Computed values

According to r2SCAN+rVV10, SbSiTe3 [No. 148] (temperature: 600 K) has a κL of 1.0 W/(m·K), a kL (no isotope scattering) of 1.0 W/(m·K), a lattice thermal conductivity κL for 100 nm grains of 0.84 W/(m·K), a lattice thermal diffusivity of 0.82 mm²/s, a volumetric heat capacity at constant volume of 1.26 MJ/(m³ K) and a heat-capacity-weighted phonon–phonon linewidth in per cent of frequency of 4.1.
According to r2SCAN and HSE06, CdRhF6 [R-3] has a frequency of the highest polar LO mode of 663 cm-1.
According to r2SCAN and r2SCAN+rVV10, Li2TeO3 [No. 15] has a static dielectric constant ε0 of 5.9.
At the HSE06 with spin–orbit coupling level, conduction electrons in huntite CaMg3C4O12 shows a thermopower at 900 K for a doping level of 1e+18 cm⁻³ of -751 μV/K, a thermopower at 900 K for a doping level of 1e+19 cm⁻³ of -553 μV/K, a thermopower at 900 K for a doping level of 1e+20 cm⁻³ of -356 μV/K and a thermopower at 900 K for a doping level of 1e+21 cm⁻³ of -173 μV/K.
At the HSE06 with spin–orbit coupling level, conduction electrons in pyrite-type PbO2 (remark: Its coefficient falls faster with doping than any band allows, so the sums have failed) shows a thermopower at 900 K for a doping level of 1e+18 cm⁻³ of -39 μV/K, a thermopower at 900 K for a doping level of 1e+19 cm⁻³ of -42 μV/K and a thermopower at 900 K for a doping level of 1e+20 cm⁻³ of -53 μV/K.
According to r²SCAN, Ba7PdB6O18 [No. 148] has a root-mean-square displacement of oxygen along the c axis at 298 K of 0.100 Å and a √⟨u_⊥c²⟩ of O at 298 K of 0.107 Å.
At the r2SCAN+U level, MnAg3F8 [No. 148] shows a net magnetization of 0.17 Bohr magnetons per atom.
According to r²SCAN, PbRbIO6 [No. 182] has a n (E ⊥ c) of 1.899 and a refractive index for light polarized along the c axis of 1.546.
According to HSE06 with spin–orbit coupling, conduction electrons in SnSO4 [No. 62] has a peak relaxation-time-normalized power factor at 300 K of 9.7 ×10¹⁰ W/(m K² s), a peak relaxation-time-normalized power factor at 600 K of 29 ×10¹⁰ W/(m K² s) and a peak relaxation-time-normalized power factor at 900 K of 43 ×10¹⁰ W/(m K² s).
At the r²SCAN level, Hf3GeO8 [No. 121] (remark: signs depend on the cell's orientation) shows a purely electronic Pockels coefficient r41 of -0.51 pm/V and a purely electronic Pockels coefficient r63 of -0.47 pm/V.
According to r²SCAN, Mg7SiN6 [Ibam] has a computed VBM–CBM gap of 2.23 eV.
According to r²SCAN, AuCuS4 [No. 13] (remark: without LO-TO splitting) has a highest phonon wavenumber at q = 0 (without LO–TO splitting) of 463 cm-1.
At the r²SCAN level, GaZrSbO6 [P42nm] (at 600 K) shows a phonon frequency below which 50% of the heat is carried for a grain size of 100 nm of 98 cm-1 and a phonon frequency below which 90% of the heat is carried for a grain size of 100 nm of 264 cm-1.
According to r2SCAN+U and PBEsol+U, FeCo3Sr6O12 [No. 5] has a wavenumber ν̃ of the most intense IR line of 265 cm-1, an IR intensity of the most intense mode of 2270 km/mol, a total intensity of the IR-active modes of 14368 km/mol and a frequency of the highest polar LO mode of 638 cm-1.
At the r2SCAN with spin–orbit coupling level, p-type conduction in Bi2Ni2HfMg [No. 122] (remark: The undoped crystal's own electrons and holes change the coefficient by 10 μV/K or more up to 10¹⁸ per cm³ at 300 K, up to 10¹⁹ at 600 K and up to 10²⁰ at 900 K, and the second set's often at heavier doping and lower temperature too. Those values hang on the gap, and on giving electrons and holes the same relaxation time. HSE06 gives these bands a gap of 0.26 eV) shows a thermopower at 300 K for a doping level of 1e+18 cm⁻³ of 293 μV/K, a thermopower at 300 K for a doping level of 1e+19 cm⁻³ of 172 μV/K, a thermopower at 300 K for a doping level of 1e+20 cm⁻³ of 72 μV/K and a thermopower at 300 K for a doping level of 1e+21 cm⁻³ of 34 μV/K.
According to r²SCAN, Al22Mg7O40 [No. 8] has a static dielectric constant ε0 of 8.4. In the lab, Mg0.7Al2.2O4 (alloy, spinel, Fd-3m) shows a static permittivity of 7.7 (ceramic, at microwave frequency).